DFT results

Compound & Symmetry & Method & Result \\
\hline
monoclinic P$_2$S$_3$ & No. 4 & HSE06 hybrid DFT & computed E$_{gap}$ 2.83 eV \\
rhombohedral CuFe$_2$O$_4$Pt & No. 166 & r2SCAN+U & ΔE$_f$ -1.20 eV/atom \\